Calculations on MgAu6Sn [P4/mmm, no. 123] with r²SCAN yield a color coordinate L* of 87, an a* value of 4, a colour coordinate b* of 7 and a CIELAB chroma C* of 8.
With r2SCAN+rVV10, we obtain for Sr3Sn2Bi4 [C2/c, no. 15] a Fermi-level DOS projected onto Sr 4d orbitals (per eV per Sr atom) of 0.047, a Fermi-level DOS projected onto Sn 5s orbitals (per eV per Sn atom) of 0.015, a Fermi-level DOS projected onto Sn 5p orbitals (per eV per Sn atom) of 0.13, a Fermi-level DOS projected onto Bi 6s orbitals (per eV per Bi atom) of 0.013 and a Fermi-level DOS projected onto Bi 6p orbitals (per eV per Bi atom) of 0.11.
With r2SCAN+U+rVV10, we obtain for KNiScCl6 [P312, no. 149] a VBM offset between the two spin channels of 0.25 eV and an absolute difference between majority- and minority-spin CBM energies of 0.62 eV.
With r2SCAN+rVV10 shifted to the HSE06 gap, we obtain for RbTl2PaCl8 [P2/m, no. 10] a static refractive index n(0) of 1.85, a high-frequency dielectric constant ε∞ of 3.41, a refractive index at 589 nm of 1.92, a long-wavelength birefringence of 0.082, a birefringence Δn at 589 nm of 0.105 and a direct absorption onset at α = 1 μm⁻¹ of 2.73 eV.
With r²SCAN, we obtain for Mg2TiPt3 [P4/mmm, no. 123] a heat of formation of -0.94 eV atom⁻¹.
Calculations on orpiment (As2S3) [P21/c, no. 14] with r2SCAN+rVV10 yield a ⟨q_Bader⟩(As) of 0.86 e and a ⟨q_Bader⟩(S) of -0.58 e.
With r²SCAN, we obtain for Ta4Ir5Al [Pmmm, no. 47] a resistivity × MFP, worst axis of 27.2 ×10⁻¹⁶ Ω m².
Calculations on D019 Ti3Al with r²SCAN yield a color coordinate L* of 79, an a* value of 1, a colour coordinate b* of -1 and a CIELAB chroma C* of 2.